Relaxed structures from a DFT study of O2 adsorbed on Ru(0001) precovered with 2.0 tmm per nm²

They can include metastable forms and reference structures, such as a clean host or a free molecule. Learned potentials proposed many of the starting structures, and made any amorphous part.

A slab (C8H12O2Ru64), relaxed in rev-vdW-DF2 with the first 32 atoms held:
86
Lattice="10.8425 0 0 -5.4212 9.3898 0 0 0 22.5" pbc="T T F"
Ru 0 1.565 6
Ru 2.711 1.565 6
Ru 5.421 1.565 6
Ru 8.132 1.565 6
Ru -1.355 3.912 6
Ru 1.355 3.912 6
Ru 4.066 3.912 6
Ru 6.777 3.912 6
Ru -2.711 6.26 6
Ru 0 6.26 6
Ru 2.711 6.26 6
Ru 5.421 6.26 6
Ru -4.066 8.607 6
Ru -1.355 8.607 6
Ru 1.355 8.607 6
Ru 4.066 8.607 6
Ru 1.355 0.783 8.138
Ru 4.066 0.783 8.138
Ru 6.777 0.783 8.138
Ru 9.487 0.783 8.138
Ru 0 3.13 8.138
Ru 2.711 3.13 8.138
Ru 5.421 3.13 8.138
Ru 8.132 3.13 8.138
Ru -1.355 5.477 8.138
Ru 1.355 5.477 8.138
Ru 4.066 5.477 8.138
Ru 6.777 5.477 8.138
Ru -2.711 7.825 8.138
Ru 0 7.825 8.138
Ru 2.711 7.825 8.138
Ru 5.421 7.825 8.138
Ru 0.01 1.559 10.258
Ru 2.709 1.566 10.259
Ru 5.436 1.562 10.264
Ru 8.13 1.559 10.272
Ru -1.349 3.909 10.271
Ru 1.365 3.906 10.258
Ru 4.072 3.915 10.282
Ru 6.778 3.907 10.265
Ru -2.705 6.261 10.265
Ru 0.005 6.264 10.272
Ru 2.721 6.258 10.262
Ru 5.423 6.259 10.273
Ru -4.065 8.601 10.282
Ru -1.346 8.596 10.265
Ru 1.359 8.605 10.252
Ru 4.072 8.599 10.262
Ru 4.067 0.782 12.297
Ru 9.491 0.775 12.299
Ru 0.004 3.128 12.342
Ru 5.397 3.124 12.319
Ru 8.127 3.16 12.346
Ru -1.383 5.466 12.346
Ru 1.362 5.478 12.299
Ru 4.088 5.482 12.318
Ru -2.718 7.848 12.319
Ru 5.428 7.804 12.318
Ru 1.357 0.758 12.367
Ru 6.773 0.796 12.372
Ru 2.732 3.141 12.367
Ru 6.782 5.474 12.381
Ru -0.014 7.823 12.373
Ru 2.725 7.816 12.376
O -2.69 4.684 13.857
C 6.749 0.693 14.539
C 1.336 0.904 14.528
C 1.34 2.356 14.508
C 0.087 3.083 14.497
C 2.599 3.081 14.528
C 0.059 7.905 14.539
C 2.575 7.898 14.537
C 1.317 8.63 14.521
H 0.419 0.447 14.921
H 2.238 0.437 14.942
H 5.84 1.163 14.934
H 7.657 1.157 14.943
H -0.787 2.543 14.884
H 3.452 2.528 14.94
H 0.123 4.111 14.882
H 2.541 4.103 14.924
H 0.102 6.888 14.946
H 2.514 6.882 14.945
H -0.798 8.466 14.931
H 3.428 8.451 14.948
O -2.647 4.661 15.197
